Calculated properties

| compound | symmetry | functional | ε′(633 nm) | imaginary part of the dielectric function at 633 nm |
|---|---|---|---|---|
| Cr2GaMn3 | #123 | DFT-r2SCAN | 0.62 | 15 |